DFT results

We ran DFT-r2SCAN on GaAlAs2 (P-4m2) with Te on 6.25% of the As sites (1.4×10²¹ cm⁻³) (ordered alloy, periodic array of neutral dopants, at the undoped r2SCAN lattice, no spin-orbit coupling) (remark: not checked against measurements) and found that its impurity potential seen by electrons 0.00 eV from EC at a crystal momentum transfer of 1.11 Å⁻¹ (rms matrix element × V_cell) is 15 eV Å³.
When Pt substituting for Ta in Aurivillius-phase SrBi₂Ta₂O₉ (space group Cmc2₁) is calculated with DFT-HSE06, the shortest Pt–O separation, defect charge +5 is 1.90 Å, the Pt off-site displacement, q = +5 is 0.15 Å, the shortest Pt–O separation, defect charge +4 is 1.83 Å, the Pt off-site displacement, q = +4 is 0.15 Å, the shortest Pt–O separation, defect charge +1 is 1.81 Å and the Pt off-site displacement, q = +1 is 0.11 Å.